First-principles data

Within PBE0-D3(BJ), the gas-phase reaction W(OEt)6 → W(OEt)5 + OEt is found to have a r(W-O), leaving ligand, reactant geometry of 1.930 Å, a Σ(Wiberg-Mayer bond orders) to the leaving ligand of 0.78, an inverse compliance constant of the breaking bond of 281 N/m, a Bader charge of the leaving ligand in the reactant of -0.58 e and an unrelaxed electronic dissociation energy of 423 kJ mol⁻¹.

the gas-phase reaction WF5(OtBu) → WF5 + OtBu was studied in PBE0-D3(BJ), where its r(W-O), leaving ligand, reactant geometry equals 1.795 Å, its Σ(Wiberg-Mayer bond orders) to the leaving ligand equals 1.18, its inverse compliance constant of the breaking bond equals 593 N/m, its Bader charge of the leaving ligand in the reactant equals -0.35 e and its unrelaxed electronic dissociation energy equals 520 kJ mol⁻¹.

Within PBE0-D3(BJ), the gas-phase reaction WO2Cl2 → WOCl2 + O is found to have a r(W-O), leaving ligand, reactant geometry of 1.687 Å, a Σ(Wiberg-Mayer bond orders) to the leaving ligand of 1.84, an inverse compliance constant of the breaking bond of 936 N/m, a Bader charge of the leaving ligand in the reactant of -0.85 e and an unrelaxed electronic dissociation energy of 721 kJ mol⁻¹.

Within PBE0-D3(BJ), the gas-phase reaction WO(OEt)4 → WO(OEt)3 + OEt is found to have a r(W-O), leaving ligand, reactant geometry of 1.907 Å, a Σ(Wiberg-Mayer bond orders) to the leaving ligand of 0.81, an inverse compliance constant of the breaking bond of 329 N/m, a Bader charge of the leaving ligand in the reactant of -0.56 e and an unrelaxed electronic dissociation energy of 448 kJ mol⁻¹.

the gas-phase reaction WO2 → WO + O was studied in PBE0-D3(BJ), where its r(W-O), leaving ligand, reactant geometry equals 1.678 Å, its Σ(Wiberg-Mayer bond orders) to the leaving ligand equals 2.07, its inverse compliance constant of the breaking bond equals 946 N/m, its Bader charge of the leaving ligand in the reactant equals -0.86 e and its unrelaxed electronic dissociation energy equals 658 kJ mol⁻¹.